First-principles data

Task: estimate the DD-PBE0 result for oxygen vacancy point defect in non-crystalline InGaZnO4 (sample #5 (168 atoms), Fermi level at the CBM, relative to ½O2) (remark: a learned potential made the glass; not checked against measurements; corrected for the glass's own relaxation).
Answer: min. E_f over sites (charge state +2) 3.22 eV